Calculated properties

formula  system  method  remark  result
clean Si(111)-2×2 with adatoms  reaction SiH3CH3(g) → SiH2CH3* + H* (dissociative adsorption; SiH2CH3 goes to the Si rest atom and H to the Si adatom) at an adatom and the nearest rest atom (bare Si and bare Si), 1.54 nm² cell  RPBE//r²SCAN+rVV10  not checked against measurements  precursor-state adsorption energy before reaction (negative = bound) 0.12 eV; overall reaction energy, from the separated reactants to the product -1.28 eV
α-cristobalite SiO2(101) with 4.9 single silanols per nm²  reaction O-AlMe2* + N2H4 → O-AlMe(NHNH2)* + CH4 (co-reactant's ligand exchange; following O-H* + AlMe3 → O-AlMe2* + CH4; the grafted Al is bonded to one O and one OH of the surface), 1.63 nm² cell  rev-vdW-DF2//r²SCAN+rVV10  not checked against measurements  precursor-state adsorption energy before reaction (negative = bound) -1.07 eV; reaction energy ΔE, separated reactants → separated products, at the most favorable site found -1.46 eV; reaction energy from separated reactants to adsorbed products, before desorption -0.72 eV